First-principles data

We ran AM05 on a (111) film of NbZn3 (about 9 Å thick, with Ir for the outermost Zn) and found that its electron work function is 5.06 eV.